Within LAK on r2SCAN geometries, GaSb (F-43m) with S on 6.25% of the Sb sites (1.1×10²¹ cm⁻³) (periodic array of neutral dopants, at the undoped r2SCAN+rVV10 lattice, no spin-orbit coupling) (remark: not checked against measurements) is found to have an electron Fermi energy (E_F − E_c) from the unperturbed host band structure at the same carrier concentration of 0.571 eV and a D(E_F) for rigid bands of the pure host at matched electron density of 6.7e+21 per eV per cm³. Within transition-state theory with Eckart tunneling on ωB97M-V//ωB97X-D3(BJ), the gas-phase silylation Rh(hfac)(CO)2 + SiHCl3 → Rh(SiCl3)(CO)2 + Hhfac (Hhfac: hexafluoroacetylacetone (enol), hfac: hexafluoroacetylacetonate) (remark: not checked against measurements) is found to have a log₁₀ of the rate coefficient in cm³ molecule⁻¹ s⁻¹ at 100 °C in the high-pressure limit of -27.0, a log₁₀ of the rate coefficient in cm³ molecule⁻¹ s⁻¹ at 200 °C in the high-pressure limit of -24.4, a log₁₀ of the rate coefficient in cm³ molecule⁻¹ s⁻¹ at 300 °C in the high-pressure limit of -22.7 and a log₁₀ of the rate coefficient in cm³ molecule⁻¹ s⁻¹ at 400 °C in the high-pressure limit of -21.5.